interstitial O in amorphous InGaZnO4 of low density (4.75 g/cm³), at a site where it rests at charge 0 as a peroxide ion, with O bonded to Zn at 2.01 Å, In at 2.25 Å, and O bonded to Ga at 1.90 Å, In at 2.27 Å / DFT (r2SCAN) (remark: a learned potential made the glass; not checked against measurements, and a related check on crystals missed; a single hole may be bound too weakly; one site in one model; includes a lasting rearrangement of the glass; a lower form of another sort isn't counted) / effective U of the defect: -0.41 eV
oxygen vacancy near the HfO2/Si(001) interface, 2.7 Å inside amorphous HfO2 from interface 1 between HfO2 and the upper (001) surface of Si, 3-fold Hf-coordinated site / HISS (remark: one site in one model; a nearby site is lower; a lower state of another sort isn't counted; not converged with the cell's size; a lower structure may be missing; the same calculation in HSE06 missed its lab check) / effective electron correlation energy, U_eff, of the defect in charge state +1: -0.30 eV
N on O's site in amorphous In-Ga oxide (In:Ga = 2:1), at an O site originally bonded to In at 2.14 Å, In at 2.16 Å, In at 2.20 Å, In at 2.38 Å / HSE06 (relaxed in HSE06) (remark: a learned potential made the glass; not checked against measurements, and a related check on crystals missed; one site in one model) / effective U of the defect: -0.72 eV
oxygen interstitial defect in a-In-Ga-O, In/Ga = 3/1, site that at defect charge 0 hosts a peroxo group, with two O–In bonds of 2.23 and 2.24 Å from one O and two of 2.07 and 2.17 Å from the other / HSE06 (relaxed in HSE06) (remark: a learned potential made the glass; not checked against measurements, and a related check on crystals missed; one site in one model) / effective U of the defect: -1.20 eV